Computed values

| formula | case | theory | remark | binding energy against the free atom (positive if bound) [eV] |
|---|---|---|---|---|
| single Ru adatom on β-Si3N4(0001) with 6.0 Si-H and 6.0 NH per nm² | not restricted to non-reactive adsorption | rev-vdW-DF2 | the same calculation in r2SCAN+rVV10 missed its lab check; it reacts with the surface, and a lower structure may well be missing | 2.75 |
| single Ir adatom on Si(100)-(2×1):H (1 H per Si dimer atom) | not restricted to non-reactive adsorption | rev-vdW-DF2 | the same calculation in r2SCAN+rVV10 missed its lab check; it reacts with the surface, and a lower structure may well be missing | 5.87 |
| single Co adatom on α-cristobalite SiO2(101) with 4.9 F per nm² | unreacted adsorbed state | r²SCAN+rVV10 | this method missed its lab check | 0.28 |
| atomic Sn on single-layer graphene (isolated adatom) | unreacted adsorbed state | PBEsol | the same calculation in r2SCAN+rVV10 missed its lab check; the program warned about an electronic state | 0.45 |
| a single Rh adatom on bare bixbyite In2O3(111) | including any reaction with the surface | rev-vdW-DF2 | the same calculation in r2SCAN+rVV10 missed its lab check; it reacts with the surface, and a lower structure may well be missing | 3.25 |
| single Pt adatom on a clean TiN(111) slab terminated by Ti | unreacted adsorbed state | PBEsol | the same calculation in r2SCAN+rVV10 missed its lab check; includes a change of the slab's own moment; the program warned about an electronic state; the slab's magnetism may be an artefact | 7.39 |
| a single Ru adatom on bare ZrN(100) | unreacted with the surface | r²SCAN+rVV10 | this method missed its lab check | 4.54 |
| lone Pt ad-atom directly on MgO(100), with no layer in between | unreacted adsorbed state | r²SCAN+rVV10 | this method missed its lab check | 2.71 |
| a single Mo adatom on a free monolayer of MoS2, with one top S in 16 missing | unreacted with the surface | PBEsol | the same calculation in r2SCAN+rVV10 missed its lab check | 4.46 |
| single Rh adatom on bare C54-TiSi2(001) | not restricted to non-reactive adsorption | PBEsol | the same calculation in r2SCAN+rVV10 missed its lab check; may include a change of the surface itself; it reacts with the surface, and a lower structure may well be missing; the thin slab distorts; the surface is metastable, as it has a lower form | 7.73 |
| lone niobium adatom on monolayer WSe2 | unreacted adsorbed state | rev-vdW-DF2 | the same calculation in r2SCAN+rVV10 missed its lab check; the program warned about an electronic state | 1.99 |
| Co adatom on Ir(111) | unreacted adsorbed state | r²SCAN+rVV10 | this method missed its lab check | 4.08 |